- Cd3Bi2S2Cl8 (C2/m): r²SCAN+D3(BJ) hole mass (harmonic mean over directions) 1.785 m_e
- GeSSe, free-standing 2D crystal: PBE electron affinity 5.7 eV
- F12Na4SiV (R-3m): optB86b-vdW (remark: doubtful: it includes the strain energy of another functional's geometry) energy of formation -3.0 eV per atom
- In2NP (P3m1): PBEsol volume 20 Å³ per atom
- NiAs-type PtSb (P6_3/mmc), (11-20) in-plane biaxial strain of +2%: PBE lowest optical phonon at the zone centre (negative if imaginary) 43.28 cm⁻¹
- yttrium orthoaluminate (Imma), -2.25% uniaxial deformation along [100], cell otherwise fixed: r2SCAN mean electron mass 0.78 electron masses
- BaPbHf2O6 (P4/mmm): PBEsol (remark: doubtful) mean electron mass 0.83 electron masses
- ordered AlSe0.5S0.5, free-standing 2D crystal, +3% equibiaxial in-plane strain: PET-OMat-S (machine-learned potential) lowest optical phonon at the zone centre (negative if imaginary) 52.58 cm⁻¹
- As2Ge4Nb3Sb2Ta (I4mm): r²SCAN+rVV10 (remark: doubtful: it includes the strain energy of another functional's geometry) energy of formation -0.4 eV per atom
- MoReS3Se (P3m1), -1.5% biaxial strain in the (0001) plane: PBE+D3(BJ) lattice constant a 3.086 Å, lattice constant c 12.48 Å, density 7.378 g/cm³, mean distance to the nearest neighbour 2.413 Å, shortest distance from Re to its first shell of neighbours 2.361 Å, longest distance from Re to its first shell of neighbours 2.591 Å
- Fe3MnO16P4 (Pm): PBE+U largest spin moment on one atom 4.340 μB
- Fe4Pt3Pd (Cmmm), +1% biaxial strain in the (010) plane: PBE density of states within about 0.2 eV of the Fermi level 0.674 states/eV per atom, spin polarisation near the Fermi level -46.41 %, largest spin moment on one atom 2.962 μB, energy relative to the unstrained cell 3.237 meV/atom, mean in-plane stress, positive in tension 3.901 GPa
- hcp iron (P6_3/mmc), under uniaxial strain of +1.5% in the [11-20] direction: EAM (force field) energy relative to the unstrained cell 0.368 meV/atom, uniaxial stress, positive in tension 0.747 GPa
- BAlN2 (C2): PBEsol static permittivity 21
- Sb3B5N8 (P3m1): r²SCAN+D3(BJ) density 4.715 g/cm³, mean distance to the nearest neighbour 1.773 Å, lattice constant a 2.744 Å, lattice constant c 28.70 Å, mean distance from the Sb site to its first shell of neighbours 2.142 Å
- ordered W0.5Mo0.5Te2 (P-6m2), (0001) in-plane biaxial strain of +1%: rev-vdW-DF2 strain normal to the (0001) plane -0.536 %